crystal; space group; functional; result
rhombohedral V2Ni2SrO8; R-3; r2SCAN+U; largest spin moment within a sphere 1.68 μB
monoclinic PuLaNI2Br; C2/m; r2SCAN+rVV10; largest spin moment within a sphere 4.18 μB
monoclinic Mn2K2O3; P21/c; r2SCAN+U; "largest spin moment within a sphere 3.91 μB; best other order less best altermagnet -30 meV per magnetic atom"
monoclinic MnYTeO6; C2/c; r2SCAN+U; largest spin moment within a sphere 3.36 μB
tetragonal CrTiSi; P4/nmm; DFT-r2SCAN; largest spin moment within a sphere 2.51 μB
Mg2FeIrAs2; P-1; DFT-r2SCAN; largest spin moment within a sphere 2.77 μB
rhombohedral Fe7W6; R-3m; DFT-r2SCAN; largest spin moment within a sphere 2.63 μB
Sr2CrTaO6; Fm-3m; r2SCAN+U; largest spin moment within a sphere 2.37 μB